Task: estimate the GGA-PBEsol result for Ti3Ta3N7 (space group P1).
Answer: shear modulus 182 GPa and Young's modulus 451 GPa

Task: estimate the r2SCAN+U result for VO(BO3) (space group R3m).
Answer: formation energy -2.36 eV per atom

Task: estimate the r2SCAN with independent particles and HSE06's gap, where absorption reaches 1 per μm result for CuNb2HS4 (space group Pmma) (gap: HSE06, wavelength: 589, thickness: 30) (remark: by direct transitions alone, 0.37 eV above the indirect gap).
Answer: photon energy at which absorption reaches 1 per μm 1.83 eV

Task: estimate the r²SCAN result for BeGaBO4 (space group R3) (temperature: 300).
Answer: lattice thermal conductivity in its best direction at 300 K by the Boltzmann equation in r2SCAN 27.92 W/(m K), mean lattice thermal conductivity with one isotope of each element at 300 K by the Boltzmann equation in r2SCAN 21.79 W/(m K), share of the heat-carrying phonons' scattering that is by four-phonon collisions at 300 K by the Boltzmann equation in r2SCAN 3.0 %, free path beyond which half of the heat is carried at 300 K by the Boltzmann equation in r2SCAN 204.8 nm, lattice thermal conductivity along a at 300 K by the Boltzmann equation in r2SCAN 18.33 W/(m K) and lattice thermal conductivity along b at 300 K by the Boltzmann equation in r2SCAN 18.33 W/(m K)

Q: What does r2SCANh give for HgZn4Si5As10 (space group P1) (remark: without LO-TO splitting)?
A: The highest zone-center phonon is 415 cm⁻¹.

Q: What does r²SCAN give for the (109) surface of Sr6CaBi2F10 (space group I4/mmm)?
A: The work function is 2.63 eV.

Q: What does HSE give for K4BaZn6P6 (space group P312)?
A: The calculated band gap is 1.63 eV.

Q: What does HSE give for BaRe2O8 (space group P31m)?
A: The calculated least direct gap is 5.65 eV.

Task: estimate the r2SCAN+rVV10 result for BaCa4Se5 (space group R-3m).
Answer: bulk modulus 50 GPa

Q: What does r2SCAN+rVV10 give for PtSnSe (space group R3)?
A: The formation energy is -0.65 eV per atom.

Task: estimate the r2SCAN+rVV10 result for CuCl2 (space group Pbam) (remark: the magnetic order is undecided).
Answer: magnetic moment 0.00 μB per atom

Task: estimate the AMSET without the carriers' screening of phonons (r2SCAN's bands fitted to HSE06's, with spin-orbit coupling) result for Ga2GeS (space group I-42d) (temperature: 900, bands: hse06, carriers: holes, doping: 19).
Answer: mobility of holes at 900 K by AMSET 12 cm²/(V s), mobility of holes at 900 K by AMSET along the second-best axis 12 cm²/(V s), share of polar phonons in the pure crystal's scattering of holes at 900 K 88 %, rate at which polar phonons scatter holes in the pure crystal at 900 K 129.9 per ps, mobility with 10¹⁹ holes per cm³ at 900 K by AMSET 10 cm²/(V s) and conductivity with 10¹⁹ holes per cm³ at 900 K by AMSET 17 S/cm

Task: estimate the r²SCAN result for CaYCu2Sn2 (space group P3m1).
Answer: shear modulus 42 GPa and Young's modulus 102 GPa

Task: estimate the r²SCAN result for the (111) surface of Ta2Nb4PtAl (space group Pmmm).
Answer: surface energy 2.34 J/m²

Q: What does r2SCAN's bands fitted to HSE06's (with spin-orbit coupling) give for La3BiO7 (space group Cmcm)?
A: The band gap of the bands used, in HSE06 with spin-orbit coupling is 2.96 eV.

Q: What does r2SCAN+rVV10 give for CdZnSb2 (space group P2_12_12_1)?
A: The density is 6.63 g/cm³, the energy above competing phases is 21 meV/atom and the cohesive energy is 2.20 eV/atom.

Task: estimate the r²SCAN result for Ti2Ge3Si (space group Pmma).
Answer: volume 15.6 Å³ per atom

Task: estimate the r²SCAN result for Be2AsP (space group P2_12_12_1).
Answer: bulk modulus 90 GPa

Task: estimate the the Bethe-Salpeter equation (on r2SCAN's bands) result for TeO2 (space group Pca2_1).
Answer: binding energy of the lowest singlet exciton by the Bethe-Salpeter equation 0.405 eV, height of the first bright exciton above the lowest singlet 0.000 meV, separation of the lowest singlet from the first that isn't dark 0.000 meV, total oscillator strength of the first bright exciton 1.91 per nm³, best-polarised oscillator strength of the first bright exciton 5.7 per nm³ and height of the lowest singlet exciton above the lowest triplet 159.2 meV

Q: What does r²SCAN give for Li22BeCl24 (space group P-42m)?
A: The bulk modulus is 25 GPa.

Task: estimate the GGA-PBEsol result for Cd3InS4 (space group I-42m).
Answer: magnetic moment 0.00 μB per atom

Task: estimate the Boltzmann equation in r2SCAN+U result for La3Ni2TaO9 (space group P2_1/c) (temperature: 300).
Answer: mean width of the phonons, as a share of their frequency, in r2SCAN+U at 300 K 2.7 % and share of the lattice thermal conductivity that is tunnelling between modes in r2SCAN+U at 300 K 22 %

Task: estimate the Boltzmann equation in PET-MAD, on a structure that the potential relaxed and DFT didn't result for AgP2 (space group P2_1/c) (temperature: 300).
Answer: share of the lattice thermal conductivity that is tunnelling between modes at 300 K by the Boltzmann equation in a learned potential 26.00 %, share of the heat-carrying phonons' scattering that is by four-phonon collisions at 300 K by the Boltzmann equation in a learned potential 15.0 %, free path beyond which half of the heat is carried at 300 K by the Boltzmann equation in a learned potential 3.5 nm, lattice thermal conductivity along a at 300 K by the Boltzmann equation in a learned potential 0.45 W/(m K), lattice thermal conductivity along b at 300 K by the Boltzmann equation in a learned potential 0.69 W/(m K) and lattice thermal conductivity along c at 300 K by the Boltzmann equation in a learned potential 1.00 W/(m K)

Q: What does Boltzmann equation in r2SCAN give for sillimanite (Al2SiO5) (space group Pnma) (temperature: 300)?
A: The mean lattice thermal conductivity at 300 K by the Boltzmann equation in r2SCAN is 18.57 W/(m K), the lattice thermal conductivity in its worst direction at 300 K by the Boltzmann equation in r2SCAN is 13.12 W/(m K), the ratio of the best direction's lattice thermal conductivity to the worst's at 300 K by the Boltzmann equation in r2SCAN is 2.17, the mean width of the phonons, as a share of their frequency, at 300 K by the Boltzmann equation in r2SCAN is 0.84 % and the share of the lattice thermal conductivity that is tunnelling between modes at 300 K by the Boltzmann equation in r2SCAN is 4.09 %.
Measurements on it find a thermal conductivity of 9.092 W/(m K) (sillimanite, 298 K).